First-principles data

Within r2SCAN+rVV10, Mg-Ta co-doped wurtzite GaN with 16.7% Mg and 8.33% Ta on the cation sites (unstressed, one Ga₃₆Mg₈Ta₄N₄₈ SQS, uniform polarity inversion across the flat-layer hexagonal state) (remark: not checked against measurements) is found to have a ferroelectric switching energy barrier of 318.7 meV per formula unit, a relative energy of the reversed state (initial state = 0, dopants not redistributed) of 4.6 meV per formula unit and a Psp (half the switching charge along c) of 129.0 μC cm⁻².
Within HSE06 on r2SCAN+rVV10 geometries, HfO₂ (polar orthorhombic Pca2₁) doped with Sc on 12.5% of the cation sublattice and charge-balanced by vacancies on 3.12% of O sites (ε = 0% (biaxial), (001) film, Hf₂₈Sc₄O₆₂ SQS supercell, uniform P reversal, oxygen moving across the cation planes via a Pbcm structure) (remark: not checked against measurements) is found to have a ferroelectric switching energy barrier of 180.0 meV per formula unit.
wurtzite ZnO with Na on 4.17% of the cation sites and B on 4.17% of the cation sites (stress-free, one quasi-random Zn44Na2B2O48 cell, uniform polarization reversal through the layered hexagonal structure) was studied in HSE06 on r2SCAN+rVV10 geometries (remark: not checked against measurements), where its ferroelectric switching energy barrier equals 143.0 meV per formula unit.
Within HSE06 on r2SCAN+rVV10 geometries, Ca-Ti co-doped wurtzite AlN with 16.7% Ca and 16.7% Ti on the cation sites (ε = -2% (biaxial), (0001) film, Al₃₂Ca₈Ti₈N₄₈ SQS supercell, collective wurtzite-to-wurtzite inversion via the layered-hexagonal geometry) (remark: not checked against measurements) is found to have a ferroelectric switching energy barrier of 479.6 meV per formula unit.
Within PBEsol, Y- and Ta-codoped o-Hf₀.₅Zr₀.₅O₂ (Pca2₁), Y at 6.25% and Ta at 6.25% of the cation sublattice ((001)-oriented film at 0% epitaxial strain, biaxial, one Hf₁₄Zr₁₄Y₂Ta₂O₆₄ special quasirandom structure, uniform switching in which polar layers become spacers and vice versa) (remark: not checked against measurements) is found to have a ferroelectric switching energy barrier of 51.1 meV per formula unit, a relative energy of the reversed state (initial state = 0, dopants not redistributed) of -2.4 meV per formula unit and a Psp (half the switching charge along c) of 53.7 μC cm⁻².
orthorhombic Pca21 HfO₂ in which Y atoms clustered next to one another take 12.5% of the metal sites and 3.12% of the O atoms are removed to balance the charge (stress-free Hf₂₈Y₄O₆₂ supercell, lowest-barrier unconstrained polarization reversal pathway found in 32 f.u.) was studied in r²SCAN (remark: not checked against measurements), where its ferroelectric switching energy barrier equals 26.4 meV per formula unit.
Hf₀.₂₅Zr₀.₇₅O₂ (polar orthorhombic Pca2₁) doped with La on 6.25% of the cation sublattice and charge-balanced by vacancies on 1.56% of O sites (zero stress, one Zr₂₃Hf₇La₂O₆₃ SQS supercell, best unconstrained minimum-energy path found for switching 32 f.u.) was studied in r²SCAN (remark: not checked against measurements), where its ferroelectric switching energy barrier equals 32.7 meV per formula unit.
polar orthorhombic (Pca21) ZrO2 with V on 6.25% of the cation sites and N on 3.12% of the anion sites (stress-free, one quasi-random Zr30V2O62N2 cell, uniform polarization reversal through the tetragonal structure) was studied in r2SCAN+rVV10 (remark: not checked against measurements), where its ferroelectric switching energy barrier equals 48.3 meV per formula unit, its relative energy of the reversed state (initial state = 0, dopants not redistributed) equals 12.4 meV per formula unit and its Psp (half the switching charge along c) equals 48.7 μC cm⁻².
Within HSE06 on r2SCAN+rVV10 geometries, wurtzite BeO with Zn on 16.7% of the cation sites (stress-free, one quasi-random Be40Zn8O48 cell, lowest unconstrained path found for polarization reversal in 48 formula units) (remark: not checked against measurements) is found to have a ferroelectric switching energy barrier of 53.2 meV per formula unit.
wurtzite AlN with substitutional Ti (2.08% of cations) and substitutional C (2.08% of anions) (zero stress, one Al₄₇TiCN₄₇ SQS supercell, best unconstrained minimum-energy path found for switching 48 f.u.) was studied in PBEsol (remark: not checked against measurements), where its ferroelectric switching energy barrier equals 89.5 meV per formula unit.
Ca-Zr co-doped wurtzite AlN with 8.33% Ca and 8.33% Zr on the cation sites (ε = -2% (biaxial), (0001) film, Al₄₀Ca₄Zr₄N₄₈ SQS supercell, collective wurtzite-to-wurtzite inversion via the layered-hexagonal geometry) was studied in r²SCAN (remark: not checked against measurements), where its ferroelectric switching energy barrier equals 508.1 meV per formula unit, its relative energy of the reversed state (initial state = 0, dopants not redistributed) equals 18.0 meV per formula unit and its Psp (half the switching charge along c) equals 132.7 μC cm⁻².
Within r2SCAN+rVV10, HfO₂ (polar orthorhombic Pca2₁) doped with Na on 6.25% of the cation sublattice and charge-balanced by vacancies on 4.69% of O sites (zero stress, single Hf₃₀Na₂O₆₁ SQS, homogeneous polarization switching via the tetragonal phase) (remark: not checked against measurements; the path passes a structure below both polar states; the tetragonal structure is distorted) is found to have a ferroelectric switching energy barrier of 15.3 meV per formula unit.
polar orthorhombic (Pca21) HfO2 with Sc on 6.25% of the cation sites and V on 6.25% of the cation sites (stress-free, one quasi-random Hf28Sc2V2O64 cell, uniform polarization reversal with oxygen crossing the cation planes, through Pbcm) was studied in PBEsol (remark: not checked against measurements), where its ferroelectric switching energy barrier equals 133.6 meV per formula unit, its relative energy of the reversed state (initial state = 0, dopants not redistributed) equals 2.6 meV per formula unit and its Psp (half the switching charge along c) equals 77.4 μC cm⁻².
wurtzite AlN with Ca on 16.7% of the cation sites and Zr on 16.7% of the cation sites ((0001) film at -3% biaxial strain, one quasi-random Al32Ca8Zr8N48 cell, lowest unconstrained path found for polarization reversal in 48 formula units) was studied in r2SCAN+rVV10 (remark: not checked against measurements), where its ferroelectric switching energy barrier equals 37.1 meV per formula unit.
polar orthorhombic (Pca21) Hf0.5Zr0.5O2 with Lu on 6.25% of the cation sites and compensating vacancies on 1.56% of the O sites ((001) film at -2% biaxial strain, one quasi-random Hf15Zr15Lu2O63 cell, uniform polarization reversal through the tetragonal structure) was studied in LDA (remark: not checked against measurements), where its ferroelectric switching energy barrier equals 36.7 meV per formula unit, its relative energy of the reversed state (initial state = 0, dopants not redistributed) equals 11.0 meV per formula unit and its Psp (half the switching charge along c) equals 56.4 μC cm⁻².
polar orthorhombic (Pca21) HfO2 with In on 6.25% of the cation sites and compensating vacancies on 1.56% of the O sites ((001) film at -2% biaxial strain, one quasi-random Hf30In2O63 cell, uniform polarization reversal through the tetragonal structure) was studied in HSE06 on r2SCAN+rVV10 geometries (remark: not checked against measurements), where its ferroelectric switching energy barrier equals 58.3 meV per formula unit.
polar orthorhombic (Pca21) HfO2 with Y on 6.25% of the cation sites and compensating vacancies on 1.56% of the O sites ((001) film at -3% biaxial strain, one quasi-random Hf30Y2O63 cell, uniform polarization reversal with the polar and spacer layers swapping roles) was studied in PBEsol (remark: not checked against measurements), where its ferroelectric switching energy barrier equals 65.3 meV per formula unit, its relative energy of the reversed state (initial state = 0, dopants not redistributed) equals 25.1 meV per formula unit and its Psp (half the switching charge along c) equals 58.0 μC cm⁻².
Y- and V-codoped o-Hf₀.₅Zr₀.₅O₂ (Pca2₁), Y at 9.38% and V at 9.38% of the cation sublattice (stress-free, one Hf₁₃Zr₁₃Y₃V₃O₆₄ SQS, homogeneous ferroelectric reversal, oxygen shifting across the cation planes via the Pbcm phase) was studied in PBEsol (remark: not checked against measurements; the polar phase is strongly distorted), where its ferroelectric switching energy barrier equals 107.5 meV per formula unit, its relative energy of the reversed state (initial state = 0, dopants not redistributed) equals 12.2 meV per formula unit and its Psp (half the switching charge along c) equals 81.5 μC cm⁻².
Within PBEsol, Al- and Ta-codoped o-Hf₀.₅Zr₀.₅O₂ (Pca2₁), Al at 6.25% and Ta at 6.25% of the cation sublattice ((001)-oriented film at 0% epitaxial strain, biaxial, one Hf₁₄Zr₁₄Al₂Ta₂O₆₄ special quasirandom structure, uniform switching in which polar layers become spacers and vice versa) (remark: not checked against measurements) is found to have a ferroelectric switching energy barrier of 39.8 meV per formula unit, a relative energy of the reversed state (initial state = 0, dopants not redistributed) of 9.0 meV per formula unit and a Psp (half the switching charge along c) of 49.0 μC cm⁻².
ZrO₂ (polar orthorhombic Pca2₁) doped with Er on 6.25% of the cation sublattice and charge-balanced by vacancies on 1.56% of O sites ((111)-oriented film at +2% epitaxial strain, biaxial, one Zr₃₀Er₂O₆₃ special quasirandom structure, uniform switching in which polar layers become spacers and vice versa) was studied in r²SCAN (remark: not checked against measurements), where its ferroelectric switching energy barrier equals 14.5 meV per formula unit, its relative energy of the reversed state (initial state = 0, dopants not redistributed) equals 7.3 meV per formula unit and its Psp (half the switching charge along c) equals 38.4 μC cm⁻².
Within LDA, wurtzite GaN with Ca on 8.33% of the cation sites and Si on 8.33% of the cation sites ((0001) film at 0% biaxial strain, one quasi-random Ga40Ca4Si4N48 cell, uniform polarization reversal through the layered hexagonal structure) (remark: not checked against measurements) is found to have a ferroelectric switching energy barrier of 536.5 meV per formula unit, a relative energy of the reversed state (initial state = 0, dopants not redistributed) of 0.6 meV per formula unit and a Psp (half the switching charge along c) of 134.7 μC cm⁻².
ZrO₂ (polar orthorhombic Pca2₁) doped with In on 6.25% of the cation sublattice and charge-balanced by vacancies on 1.56% of O sites ((111) thin film, 0% epitaxial strain, one Zr₃₀In₂O₆₃ SQS supercell, lowest unconstrained path found for ferroelectric switching of 32 f.u.) was studied in HSE06 on r2SCAN+rVV10 geometries (remark: not checked against measurements), where its ferroelectric switching energy barrier equals 28.8 meV per formula unit.
wurtzite ZnS containing 25 at.% magnesium relative to total cations (unstressed, one Zn₃₆Mg₁₂S₄₈ SQS, uniform polarity inversion across the flat-layer hexagonal state) was studied in r²SCAN (remark: not checked against measurements), where its ferroelectric switching energy barrier equals 281.7 meV per formula unit and its relative energy of the reversed state (initial state = 0, dopants not redistributed) equals 0.1 meV per formula unit.
the polar orthorhombic Pca21 phase of ZrO₂ with sulfur on 1.56% of the anion sites (stress-free Zr₃₂O₆₃S supercell, lowest-barrier unconstrained polarization reversal pathway found in 32 f.u.) was studied in HSE06 on r2SCAN+rVV10 geometries (remark: not checked against measurements; its saddle is one of uniform reversal), where its ferroelectric switching energy barrier equals 42.1 meV per formula unit.